DFT results

formula & symmetry & method & result \\
\hline
NaLiSe & Pnma & r2SCANh & magnetic moment 0.00 μB per atom \\
TaVSi & P-62m & DFT-r2SCAN & formation energy -0.62 eV per atom \\